Simulation summary

CaSrN4 (C2), at 2 GPa
functional: r2SCAN
V/N: 13.7 Å³/atom

GaCo5C2 (Immm)
functional: PBEsol
V/N: 9.3 Å³/atom

Hf3TiCr2Si4 (Amm2)
functional: r2SCAN
a-axis lattice constant: 3.754 angstrom
cell parameter along the b axis: 9.162 angstrom
cell parameter along the c axis: 8.989 angstrom
density ρ: 8.591 g cm⁻³
⟨dNN⟩: 2.480 angstrom
min. Ti–1NN distance: 2.523 angstrom

InCdRbCl6 (P312)
functional: optPBE-vdW
effective mass of electrons: 0.63 m0